Calculated properties

According to HSE03, Al2Ir2MnNiZr2 [P-4m2] has a density of states within about 0.2 eV of the Fermi level of 0.302 states/eV per atom.
According to vdW-DF2, Mg2Y2Rh4SnSi3 [P1] has a density of states within about 0.4 eV of the Fermi level of 0.466 states/eV per atom.
At the HSE06 level, Cd3Hg3Se2Te6Zn2 [P1] shows a calculated smallest direct gap of 0.843 eV.
According to PBEsol, Ge2Sc2Te7 [C2/m] has a lattice constant a of 9.645 Å, a lattice constant b of 11.53 Å, a lattice constant c of 6.645 Å, a density of 5.137 g/cm³, a mean distance to the nearest neighbour of 2.681 Å and a β of the conventional cell of 99.17 °.
According to HSE06, CaIn2O6Si [Cc] (-3.6% biaxial strain parallel to (001), zero out-of-plane strain) has a calculated band gap of 4.09 eV.
According to revTPSS, YVS4 [I41/a] has a hole mass (harmonic mean over directions) of 1.404 m_e.
At the HSE06 level, C6Mn2N6Ru [P-31m] shows a net moment of 0.00 μB/atom.
At the PBEsol level, Co3Pd5 [P4/mmm] (+1.5% equibiaxial strain in (001)) shows a net moment of 0.93 μB/atom.